Simulation summary

Task: estimate the PBEsol result for Ba3SiGe2O9 in R-3m.
Answer: aggregate shear-wave velocity VS 3.433 km/s and θD^el 487.9 K